DFT results

With PBE+U, we obtain for spinel ZnCr₂S₄ a G (polycrystalline average) of 41.0 GPa, a polycrystalline elastic modulus E of 106 GPa, an orientation-averaged Poisson's ratio of 0.289, an elastic modulus C11 of 127 GPa, an elastic modulus C12 of 61.6 GPa and an elastic modulus C13 of 61.6 GPa.
Calculations on LiIn (Fd-3m) with r²SCAN yield a G (polycrystalline average) of 20.1 GPa, a polycrystalline elastic modulus E of 51.2 GPa, an orientation-averaged Poisson's ratio of 0.271, an elastic modulus C11 of 47.4 GPa, an elastic modulus C12 of 32.3 GPa and an elastic modulus C13 of 32.3 GPa. Experiment gives it a C11 of 55.89 GPa (single crystal, 293 K, ultrasonic) and a C12 of 41.69 GPa (single crystal, 293 K, ultrasonic).
With r²SCAN, we obtain for Ba4Ru3O10 (Cmce) a G (polycrystalline average) of 48.4 GPa, a polycrystalline elastic modulus E of 126 GPa, an elastic modulus C11 of 184 GPa, an elastic modulus C12 of 76.6 GPa, an elastic modulus C13 of 68.1 GPa and an elastic modulus C44 of 51.3 GPa.
Calculations on NaCl-type BaS with LDA yield a G (polycrystalline average) of 27.5 GPa, a polycrystalline elastic modulus E of 69.8 GPa, an orientation-averaged Poisson's ratio of 0.271, an elastic modulus C11 of 116 GPa, an elastic modulus C12 of 18.2 GPa and an elastic modulus C13 of 18.2 GPa.